Computed values

Ni2MnSe2 (space group Immm) by DFT-r2SCAN -> magnetic moment per atom 0.62 Bohr magnetons per atom
Er7Ir2Po2 (space group Imm2) by DFT-r2SCAN (remark: 4f moments left out) -> magnetic moment per atom 0.00 Bohr magnetons per atom